First-principles data

harmonic transition-state theory on optB88-vdW//rev-vdW-DF2 run on dissociation of adsorbed CH₃OH into adsorbed CH₂OH and H on Cl-precovered Mo(110) (8.9 Cl atoms per nm²), lateral cell area: 1.12 nm² (remark: the same calculation in rev-vdW-DF2 missed its lab check on clean surfaces' barriers; the layer rearranges into a higher form than its reference, and a lower one may exist) finished: log10 of the forward rate constant in s⁻¹ (200 °C) = -5.9, log10 of the forward rate constant in s⁻¹ (300 °C) = -3.1, log10 of the forward rate constant in s⁻¹ (400 °C) = -1.1, log10 of the backward rate constant in s⁻¹ (300 °C, per site at unit coverages) = 9.6, log10 of the reaction probability per collision from the gas (300 °C, if the layer doesn't block it) = -15.5
harmonic transition-state theory on r2SCAN+rVV10//rev-vdW-DF2 run on reaction Ru(acac)3* → Ru(acac)2* + acac* on Al-terminated RuAl(100) precovered with 14.9 Al per nm², 1.61 nm² cell, acac: acetylacetonate (remark: the same calculation in rev-vdW-DF2 missed its lab check on clean surfaces' barriers; the layer is metastable; may be too fast, as any rise to the separated fragments isn't counted) finished: log10 of the forward rate constant in s⁻¹ (200 °C) = 9.7, log10 of the forward rate constant in s⁻¹ (300 °C) = 10.4, log10 of the forward rate constant in s⁻¹ (400 °C) = 10.8, log10 of the reaction probability per collision from the gas (300 °C) = 0.0
harmonic transition-state theory on optB88-vdW//rev-vdW-DF2 run on SiF₃N(CH₃)₂(ads) → N(CH₃)₂(ads) + SiF₃(ads) on NiSi(010) (Ni–Si termination, axis order b < a < c) (remark: the same calculation in rev-vdW-DF2 missed its lab check on barriers) finished: log10 of the forward rate constant in s⁻¹ (200 °C) = 9.4, log10 of the forward rate constant in s⁻¹ (300 °C) = 9.9, log10 of the forward rate constant in s⁻¹ (400 °C) = 10.2, log10 of the backward rate constant in s⁻¹ (300 °C, per site at unit coverages) = 3.4, log10 of the reaction probability per collision from the gas (300 °C) = -2.9
harmonic transition-state theory on rev-vdW-DF2 run on splitting of surface-bound Si₃H₈ into adsorbed SiH₃SiHSiH₃ and one hydrogen adatom on the silicon-terminated (110) face of Mo₃Si precovered with 8.9 chlorine atoms per square nanometer, lateral cell area: 1.35 nm² (remark: this method missed its lab check on clean surfaces' barriers; the saddle has no imaginary mode on a rigid slab; the layer rearranges into a higher form than its reference, and a lower one may exist; the barrier may be too low, as DFT didn't follow the whole path; the saddle is mainly another motion than the bond's breaking) finished: log10 of the forward rate constant in s⁻¹ (200 °C) = -13.1, log10 of the forward rate constant in s⁻¹ (300 °C) = -9.1, log10 of the forward rate constant in s⁻¹ (400 °C) = -6.3, log10 of the reaction probability per collision from the gas (300 °C, if the layer doesn't block it) = -22.6
harmonic transition-state theory on rev-vdW-DF2 run on CHCHCCHCH₂CHC* + O* → CCHCH₂CHCCHC* + OH* step on the (111) surface of Pt (remark: this method missed its lab check on barriers) finished: log10 of the forward rate constant in s⁻¹ (200 °C, per site at unit coverages) = -2.3, log10 of the forward rate constant in s⁻¹ (300 °C, per site at unit coverages) = 0.5, log10 of the forward rate constant in s⁻¹ (400 °C, per site at unit coverages) = 2.4, log10 of the backward rate constant in s⁻¹ (300 °C, per site at unit coverages) = 2.3
harmonic transition-state theory on rev-vdW-DF2 run on reaction Ir(C2H4)2(Cp)* → Ir(C2H4)(Cp)* + C2H4* on Ir(111) precovered with 5.6 CO per nm², lateral cell area: 1.61 nm² (remark: this method missed its lab check on clean surfaces' barriers; DFT didn't follow the whole path; may be too fast, as any rise to the separated fragments isn't counted) finished: log10 of the forward rate constant in s⁻¹ (200 °C) = -2.4, log10 of the forward rate constant in s⁻¹ (300 °C) = 0.1, log10 of the forward rate constant in s⁻¹ (400 °C) = 1.8, log10 of the reaction probability per collision from the gas (300 °C, if the layer doesn't block it) = -10.1
harmonic transition-state theory on r2SCAN+rVV10//rev-vdW-DF2 run on reaction RhF6* + H* → RhF5* + HF* on Si-terminated MnP-type RhSi(011) (axes b < a < c) precovered with 12.6 H per nm², lateral cell area: 1.58 nm² (remark: the same calculation in rev-vdW-DF2 missed its lab check on clean surfaces' barriers; it may split as it lands; the layer rearranges into a higher form than its reference, and a lower one may exist; only an estimate, as no saddle converged; may be too fast, as any rise to the separated fragments isn't counted) finished: log10 of the forward rate constant in s⁻¹ (200 °C, per site at unit coverages) = -1.6, log10 of the forward rate constant in s⁻¹ (300 °C, per site at unit coverages) = 1.0, log10 of the forward rate constant in s⁻¹ (400 °C, per site at unit coverages) = 2.9
harmonic transition-state theory on rev-vdW-DF2 run on dissociation step Mo(HBr)(NH₂)Br(ad) → Mo(NH₂)Br(ad) + HBr(ad) on β-Mo₂N(001) with mixed Mo/N termination (remark: this method missed its lab check on barriers) finished: log10 of the forward rate constant in s⁻¹ (200 °C) = 11.3, log10 of the forward rate constant in s⁻¹ (300 °C) = 11.5, log10 of the forward rate constant in s⁻¹ (400 °C) = 11.7
harmonic transition-state theory on optB88-vdW//rev-vdW-DF2 run on the reaction Al(dmap)* → Al* + dmap* on Al-terminated NiAl(100), dmap: 1-dimethylamino-2-propoxide (remark: the same calculation in rev-vdW-DF2 missed its lab check on barriers; DFT didn't follow the whole path) finished: log10 of the forward rate constant in s⁻¹ (200 °C) = 3.1, log10 of the forward rate constant in s⁻¹ (300 °C) = 4.8, log10 of the forward rate constant in s⁻¹ (400 °C) = 6.0, log10 of the backward rate constant in s⁻¹ (300 °C, per site at unit coverages) = 2.1
harmonic transition-state theory on rev-vdW-DF2 run on the reaction Ru(CO)5* → Ru(CO)4* + CO* on Ru(0001) precovered with 10.1 O per nm², 1.59 nm² cell (remark: this method missed its lab check on clean surfaces' barriers; an adsorbed state may be short-lived; may be too fast, as any rise to the separated fragments isn't counted) finished: log10 of the forward rate constant in s⁻¹ (200 °C) = 12.9, log10 of the forward rate constant in s⁻¹ (300 °C) = 12.9, log10 of the forward rate constant in s⁻¹ (400 °C) = 12.8
harmonic transition-state theory on r2SCAN+rVV10//rev-vdW-DF2 run on SiH₃N(CH₃)₂* → SiH₂N(CH₃)₂* + H* step on Si-terminated CoSi₂(111) at a PF₃ precoverage of 1.8 nm⁻², lateral cell area: 1.12 nm² (remark: the same calculation in rev-vdW-DF2 missed its lab check on clean surfaces' barriers; may be too fast, as any rise to the separated fragments isn't counted) finished: log10 of the forward rate constant in s⁻¹ (200 °C) = 9.3, log10 of the forward rate constant in s⁻¹ (300 °C) = 9.9, log10 of the forward rate constant in s⁻¹ (400 °C) = 10.3
harmonic transition-state theory on RPBE//rev-vdW-DF2 run on the reaction AlBr3* → AlBr2* + Br* on Al-terminated D023-ZrAl3(110) finished: log10 of the forward rate constant in s⁻¹ (200 °C) = 12.4, log10 of the forward rate constant in s⁻¹ (300 °C) = 12.4, log10 of the forward rate constant in s⁻¹ (400 °C) = 12.4, log10 of the backward rate constant in s⁻¹ (300 °C, per site at unit coverages) = 10.2, log10 of the reaction probability per collision from the gas (300 °C) = 0.0
harmonic transition-state theory on RPBE//rev-vdW-DF2 run on the reaction CH3OH* → CH2OH* + H* on Rh(211) precovered with 1.7 (Cp) per nm², 1.78 nm² cell (remark: the search may have missed a lower arrangement of the layer) finished: log10 of the forward rate constant in s⁻¹ (200 °C) = 6.6, log10 of the forward rate constant in s⁻¹ (300 °C) = 7.5, log10 of the forward rate constant in s⁻¹ (400 °C) = 8.2, log10 of the backward rate constant in s⁻¹ (300 °C, per site at unit coverages) = 4.6
harmonic transition-state theory on r2SCAN+rVV10//rev-vdW-DF2 run on the reaction SiClCH3* → SiCH3* + Cl* on Si/Ti-terminated C54-TiSi2(131) (axes a < b < c) (remark: the same calculation in rev-vdW-DF2 missed its lab check on barriers) finished: log10 of the forward rate constant in s⁻¹ (200 °C) = 11.5, log10 of the forward rate constant in s⁻¹ (300 °C) = 11.6, log10 of the forward rate constant in s⁻¹ (400 °C) = 11.6, log10 of the backward rate constant in s⁻¹ (300 °C, per site at unit coverages) = 1.5
harmonic transition-state theory on optB88-vdW//rev-vdW-DF2 run on SiH₂Cl₂(ads) → SiH₂Cl(ads) + Cl(ads) on Ni-terminated δ-Ni₂Si(100) (axes b < a < c), Si-precovered at 13.4 nm⁻², lateral cell area: 1.05 nm² (remark: the same calculation in rev-vdW-DF2 missed its lab check on clean surfaces' barriers; the surface itself rearranges) finished: log10 of the forward rate constant in s⁻¹ (200 °C) = 7.4, log10 of the forward rate constant in s⁻¹ (300 °C) = 8.2, log10 of the forward rate constant in s⁻¹ (400 °C) = 8.8, log10 of the backward rate constant in s⁻¹ (300 °C, per site at unit coverages) = -2.4, log10 of the reaction probability per collision from the gas (300 °C) = -3.3
harmonic transition-state theory on optB88-vdW//rev-vdW-DF2 run on decomposition of SiFI* into SiI* and F* over the Mo/Si-terminated (110) facet of MoSi₂ in its tetragonal phase (remark: the same calculation in rev-vdW-DF2 missed its lab check on barriers; only an estimate, as no saddle converged) finished: log10 of the forward rate constant in s⁻¹ (200 °C) = 2.6, log10 of the forward rate constant in s⁻¹ (300 °C) = 4.4, log10 of the forward rate constant in s⁻¹ (400 °C) = 5.6, log10 of the backward rate constant in s⁻¹ (300 °C, per site at unit coverages) = 6.3
harmonic transition-state theory on RPBE//rev-vdW-DF2 run on RhCl₂* dissociation to RhCl* and Cl* on the Al/Rh-terminated RhAl(110) surface at a preadsorbed CH coverage of 7.9 nm⁻², lateral cell area: 1.01 nm² (remark: the surface itself rearranges; the barrier may be too high, as the path starts above the reactants' lowest state; the saddle has no imaginary mode on a rigid slab; the layer rearranges into a higher form than its reference, and a lower one may exist; the search may have missed a lower arrangement of the layer; the barrier may be too low, as DFT didn't follow the whole path) finished: log10 of the forward rate constant in s⁻¹ (200 °C) = -1.8, log10 of the forward rate constant in s⁻¹ (300 °C) = 0.7, log10 of the forward rate constant in s⁻¹ (400 °C) = 2.5, log10 of the backward rate constant in s⁻¹ (300 °C, per site at unit coverages) = 1.5
harmonic transition-state theory on rev-vdW-DF2 run on HfSi(210) surface reaction C₂H₅* → C₂H₄* + H* (Si-terminated slab, cell edges b < c < a) (remark: this method missed its lab check on barriers) finished: log10 of the forward rate constant in s⁻¹ (200 °C) = 9.8, log10 of the forward rate constant in s⁻¹ (300 °C) = 10.4, log10 of the forward rate constant in s⁻¹ (400 °C) = 10.9, log10 of the backward rate constant in s⁻¹ (300 °C, per site at unit coverages) = 10.0
harmonic transition-state theory on optB88-vdW//rev-vdW-DF2 run on decomposition of Ni(CH₂CHCH₂)₂* to Ni(CH₂CHCH₂)* + CH₂CHCH₂* on Si-terminated NiSi₂(111) with an overlayer of 15.6 Si atoms nm⁻², lateral cell area: 1.15 nm² (remark: the same calculation in rev-vdW-DF2 missed its lab check on clean surfaces' barriers; may be too fast, as any rise to the separated fragments isn't counted) finished: log10 of the forward rate constant in s⁻¹ (200 °C) = 11.7, log10 of the forward rate constant in s⁻¹ (300 °C) = 12.0, log10 of the forward rate constant in s⁻¹ (400 °C) = 12.1, log10 of the reaction probability per collision from the gas (300 °C) = 0.0
harmonic transition-state theory on optB88-vdW//rev-vdW-DF2 run on elementary step Ta(CH₃O)₄(NH)* → Ta(CH₃OH)(CH₃O)₃N* on the N termination of ε-TaN(101̄1) (remark: the same calculation in rev-vdW-DF2 missed its lab check on barriers) finished: log10 of the forward rate constant in s⁻¹ (200 °C) = 1.4, log10 of the forward rate constant in s⁻¹ (300 °C) = 3.6, log10 of the forward rate constant in s⁻¹ (400 °C) = 5.2, log10 of the backward rate constant in s⁻¹ (300 °C) = 7.4
harmonic transition-state theory on r2SCAN+rVV10//rev-vdW-DF2 run on the reaction Sc(Me-amd)Cp2* → Sc(cyclo[CCHCHCHCH])(Me-amd)(Cp)* + H* on Al/Sc-terminated Al3Sc(111) precovered with 6.9 H per nm², 2.03 nm² cell, Me-amd: N,N'-dimethylacetamidinate (remark: the same calculation in rev-vdW-DF2 missed its lab check on clean surfaces' barriers; the surface itself rearranges; the search may have missed a lower arrangement of the layer; may be too fast, as any rise to the separated fragments isn't counted) finished: log10 of the forward rate constant in s⁻¹ (200 °C) = -0.6, log10 of the forward rate constant in s⁻¹ (300 °C) = 1.7, log10 of the forward rate constant in s⁻¹ (400 °C) = 3.3, log10 of the reaction probability per collision from the gas (300 °C, if the layer doesn't block it) = -9.3
harmonic transition-state theory on optB88-vdW//rev-vdW-DF2 run on reaction AlCpI* → AlI* + (Cp)* on Al-terminated Ni2Al3(10-11) (remark: the same calculation in rev-vdW-DF2 missed its lab check on barriers; the barrier may be far too high, as the top wasn't joined to the reactant; no saddle, as the path falls straight to the products) finished: log10 of the forward rate constant in s⁻¹ (200 °C) = 9.7, log10 of the forward rate constant in s⁻¹ (300 °C) = 10.3, log10 of the forward rate constant in s⁻¹ (400 °C) = 10.7, log10 of the backward rate constant in s⁻¹ (300 °C, per site at unit coverages) = 5.7
harmonic transition-state theory on r2SCAN+rVV10//rev-vdW-DF2 run on surface dissociation step CH₂OH* + * → CHOH* + H* on Hf/N-terminated HfN(100) (remark: the same calculation in rev-vdW-DF2 missed its lab check on barriers) finished: log10 of the forward rate constant in s⁻¹ (200 °C) = -3.3, log10 of the forward rate constant in s⁻¹ (300 °C) = -0.5, log10 of the forward rate constant in s⁻¹ (400 °C) = 1.6, log10 of the backward rate constant in s⁻¹ (300 °C, per site at unit coverages) = 6.6
harmonic transition-state theory on optB88-vdW//rev-vdW-DF2 run on CH₂C(CH₂)N* → CH₂C(CH)N* + H* on η2-CuAl(001) (Al/Cu-terminated, axis convention b < c < a) (remark: the same calculation in rev-vdW-DF2 missed its lab check on barriers) finished: log10 of the forward rate constant in s⁻¹ (200 °C) = -6.9, log10 of the forward rate constant in s⁻¹ (300 °C) = -3.4, log10 of the forward rate constant in s⁻¹ (400 °C) = -0.9
harmonic transition-state theory on optB88-vdW//rev-vdW-DF2 run on the reaction AlCpCl2* → AlCl2* + (Cp)* on Al/Ir-terminated IrAl(110) (remark: the same calculation in rev-vdW-DF2 missed its lab check on barriers; an adsorbate's ring lies on the surface, and has nearly left its metal) finished: log10 of the forward rate constant in s⁻¹ (200 °C) = 6.2, log10 of the forward rate constant in s⁻¹ (300 °C) = 7.7, log10 of the forward rate constant in s⁻¹ (400 °C) = 8.8
harmonic transition-state theory on RPBE//rev-vdW-DF2 run on the reaction CH3CH(CH2)CH3* → CH3C(CH2)CH3* + H* on Al-terminated Al3Ta(110) precovered with 17.2 Al per nm², 1.4 nm² cell (remark: the surface itself rearranges) finished: log10 of the forward rate constant in s⁻¹ (200 °C) = 2.0, log10 of the forward rate constant in s⁻¹ (300 °C) = 4.0, log10 of the forward rate constant in s⁻¹ (400 °C) = 5.4
harmonic transition-state theory on RPBE//rev-vdW-DF2 run on reaction HF* → F* + H* on Si-terminated PtSi(011) (axes b < a < c) precovered with 5.7 F per nm², lateral cell area: 1.58 nm² (remark: the surface itself rearranges; the layer rearranges into a lower form than its reference; counts from the reactant's rearranged layer; the top may be too high, as its layer is in a higher form than the reactant's) finished: log10 of the forward rate constant in s⁻¹ (200 °C) = -0.7, log10 of the forward rate constant in s⁻¹ (300 °C) = 1.5, log10 of the forward rate constant in s⁻¹ (400 °C) = 3.0
harmonic transition-state theory on optB88-vdW//rev-vdW-DF2 run on Al(C₂H₅)Cl(ads) → Al(C₂H₅)(ads) + Cl(ads) on Al/Cu-terminated θ-CuAl₂(101) (remark: the same calculation in rev-vdW-DF2 missed its lab check on barriers; the surface itself rearranges) finished: log10 of the forward rate constant in s⁻¹ (200 °C) = 8.8, log10 of the forward rate constant in s⁻¹ (300 °C) = 9.4, log10 of the forward rate constant in s⁻¹ (400 °C) = 9.8, log10 of the backward rate constant in s⁻¹ (300 °C, per site at unit coverages) = 10.0
harmonic transition-state theory on optB88-vdW//rev-vdW-DF2 run on the reaction SiH2I2* → SiHI2* + H* on Si-terminated NbSi2(10-12) precovered with 6.5 Br per nm², 1.53 nm² cell (remark: the same calculation in rev-vdW-DF2 missed its lab check on clean surfaces' barriers; the surface itself rearranges; the layer rearranges into a higher form than its reference, and a lower one may exist; the barrier may be far too high, as the top wasn't joined to the reactant; no saddle, as the path falls straight to the products) finished: log10 of the forward rate constant in s⁻¹ (200 °C) = -1.1, log10 of the forward rate constant in s⁻¹ (300 °C) = 1.2, log10 of the forward rate constant in s⁻¹ (400 °C) = 2.9, log10 of the backward rate constant in s⁻¹ (300 °C, per site at unit coverages) = 4.7, log10 of the reaction probability per collision from the gas (300 °C, if the layer doesn't block it) = -10.9